Computed values

| compound | case | functional | remark | result |
|---|---|---|---|---|
| aqueous-phase Si–O bond scission in the SiO2 cluster model Si(OH)2F-OSiH3 by CH3COOH | associative attack at 1 molar etchant, with 3 more water molecules included explicitly | ωB97M-V/SMD//B3LYP-D4 | this method missed its lab check | ΔE_elec of the reactant complex vs. separated reactants -48.6 kJ/mol; ΔE_elec of TS1 (Si–O formation, 2 H transfers) vs. separated reactants -11.7 kJ/mol; E_el(INT1, adduct) − E_el(separated reactants) -26.0 kJ/mol; electronic energy of the hydrogen-transfer transition state (TS2) referenced to the infinitely separated reactants 6.2 kJ/mol; electronic energy of the second intermediate (adduct) relative to the isolated reactants 3.5 kJ/mol; electronic energy ΔE of the third TS (rupture of the Si–O bond) measured from the isolated reactants 8.5 kJ/mol |
| InGaZnO4 in the amorphous state | O atom (bonded to 2 In, 1 Ga and 1 Zn; 3.54 Å from the defect) at an O vacancy holding one H (charge -1; as H on metal; the missing O was bonded to 1 In, 1 Ga and 1 Zn; nearest metals In at 1.8 Å, Zn at 1.9 Å, Ga at 2.1 Å, In at 2.7 Å and In at 3.5 Å) | DFT-r2SCAN | such values missed their lab check; a learned potential made the glass; it may ionize in a larger cell; metals trap two of the electrons, and in HSE06 such forms are almost never as stable as charge +1 | ¹⁷O C_Q -2.21 MHz; EFG asymmetry parameter η 0.30 |
| a free-standing (001) film of 6 cation layers cut from polar orthorhombic (Pca21) HfO2 | polar axis c, with 1 HCl taken up on each face per 26 Å² cell, faces named by its polarization as cut | HSE06 on r2SCAN+rVV10 geometries | not checked against measurements; the film left that phase as it relaxed, and what it became depends on the search; sensitive to the arrangement of H | electron potential energy in vacuum outside the positive polar surface minus that outside the negative one 0.57 eV |
| amorphous SiO2 slab terminated with OH at an areal density of 4.1 nm⁻² | etch step (*O)2Si(OH)2 + H2O(g) → (*O)Si(OH)3 + *OH (H2O breaking the Si-O back bond, with a neighbouring group of the surface as the proton's relay; once the site has reacted with 1 H2O), four-coordinate Si site, Si-O = 1.62/1.63/1.63/1.64 Å in the initial state, 1.64 Å bond dissociates, 1.45 nm² periodic cell | transition-state theory on r2SCAN+rVV10 | this method missed its lab check on barriers; one patch of a glass that a learned potential made; one site of one small amorphous model; the surface is metastable, as it has a lower form | log₁₀[r(1 Torr, 250 °C)/s⁻¹] for reaction from the gas phase (r per free site) -11.7; log₁₀[r(1 Torr, 600 °C)/s⁻¹] for reaction from the gas phase (r per free site) -5.9; log₁₀[k(25 °C)/s⁻¹] for reaction from the adsorbed complex -23.9; log₁₀[k(250 °C)/s⁻¹] for reaction from the adsorbed complex -7.9; log₁₀[k(600 °C)/s⁻¹] for reaction from the adsorbed complex 0.5 |
| Ge2O≡Si• center near the interface of HfO2/SiO2 with Si0.75Ge0.25(001) coherently strained to Si | 0.4 Å into the Si0.75Ge0.25 from interface 4, the lower (001) face of Si0.75Ge0.25 against SiO2, total charge 0, reaction: Si• + NH3 → Si-NH2 + H | HISS | one path at one site in one model; the bonds that change differ from those named; the end was held apart, and is no minimum; the released atom ends up bonded, not free; not checked against measurements | final-state energy relative to the isolated neutral dangling bond and gas-phase NH3 0.26 eV |
| amorphous ternary oxide containing indium and gallium in a mole ratio of 1 to 5 | Ga atom (bonded to 5 O; 3.50 Å from the defect) at interstitial H (charge -1; as H on metal; nearest metals Ga at 1.7 Å, Ga at 1.8 Å, Ga at 2.3 Å, Ga at 2.8 Å and In at 3.3 Å) | HSE06 on r2SCAN geometries | such values missed their lab check; a learned potential made the glass; usually not the lowest form at this charge | C_Q(⁷¹Ga) 8.5 MHz |
| B at the bcc Mo Σ5 (210)[001] symmetric tilt GB | most stable site, solute coverage of 1 atom per 0.89 nm² | DFT-r2SCAN | - | shortest B–Mo interatomic distance involving the solute 2.31 Å; atoms-in-molecules (AIM) charge of the B solute atom -1.04 e; Voronoi volume of the B solute 11.2 Å³ |
| bare Ru(0001) surface | reaction MoO2Cl2 → MoOCl* + O* + Cl* (in which further bonds part too), A = 1.01 nm² per cell | RPBE//r2SCAN+rVV10 | r2SCAN+rVV10 missed its lab check on barriers; a higher saddle may lie on the way; the saddle may be that of another motion | apparent activation energy relative to the separated reactants -0.73 eV |
| MgCp2 adsorbed on fluorinated monoclinic ZrO2(-111), with 18.0 F per nm² | coverage 0.75 per nm², intact | r2SCAN+rVV10 | not checked against measurements; partly dissociated, with a bond stretched by over 18%; the surface is metastable, as it has a lower form; a bond of the surface opens | ΔE_ads (negative means binding) -0.99 eV |
| hydroxylated α-Al2O3(0001), with 15.3 bridging OH per nm² | adsorbed product of the step O-AlCl2* + H2O → O-AlCl(OH)* + HCl (earlier: AlCl3 monomer binds at O-H and loses Cl as HCl), coverage 0.73 per nm² | r2SCAN on r2SCAN+rVV10 geometries | the product may have lower forms | ΔVL on adsorption with respect to the adsorbate-free substrate 0.99 eV |
| amorphous In-Ga-Zn oxide (In:Ga:Zn = 3:1:2) | Ga atom (bonded to 4 O; 3.21 Å from the defect) at an O vacancy holding one H (charge +1; as H on metal; the missing O was bonded to 1 In, 1 Ga and 2 Zn; nearest metals Zn at 2.0 Å, Zn at 2.0 Å, In at 2.5 Å, Ga at 2.9 Å and Ga at 3.2 Å) | HSE06 on r2SCAN geometries | such values missed their lab check; a learned potential made the glass | C_Q(⁷¹Ga) 11.5 MHz |
| Ir(111) slab with a p(2×2) array of O adatoms in threefold fcc positions (¼ monolayer) | surface Ir atom (bonded to 9 Ir, and to Cl of the adsorbate; 1.2 Å below the adsorbate-free surface's top heavy atom; one of 2 alike) beside intact adsorbed TaCl5, adsorbate coverage of 0.98 per nm² | r2SCAN+rVV10 | at best metastable, as a reacted form is lower; a bond of the surface opens | min. Ir-Ir bond distance 2.68 Å; max. Ir-Ir bond distance 2.75 Å; surface–adsorbate Ir–Cl bond length 2.37 Å |